| crystal | symmetry | theory | remark | formation energy [eV/atom] | experimental value |
|---|---|---|---|---|---|
| TiHfSb | I4mm, tetragonal | r2SCAN meta-GGA | - | -0.4 | - |
| CdIn2Te2Se2 | C2, monoclinic | PET-OMat-S (machine-learned potential) | - | -0.5 | - |
| Mo3TaSe6Te2 | P2/m, monoclinic | HSE06 hybrid DFT | doubtful: it includes the strain energy of another functional's geometry | -0.4 | - |
| LiSrCuF6 | P312 | SevenNet-0 (machine-learned potential) | - | -2.6 | - |
| Li2Sc2Se3Te | C2 | r2SCAN meta-GGA | - | -1.5 | - |
| Ga7P2As2Sb3 | I-4m2, tetragonal | HSE06 hybrid DFT | doubtful: it includes the strain energy of another functional's geometry | -0.3 | - |
| Ta2Mo3Ni | R-3m | mBEEF | doubtful: it includes the strain energy of another functional's geometry | 0.0 | - |
| CuInSe2 | P-4m2 | DFT-LDA | doubtful: it includes the strain energy of another functional's geometry | -0.4 | CuInSe2 (I-42d): formation enthalpy = -200 kJ/mol |